| compound | space group | method | net moment [μB per atom] |
|---|---|---|---|
| intermetallic TiIn2Sn | P2/m, monoclinic | r2SCAN meta-GGA | 0.00 |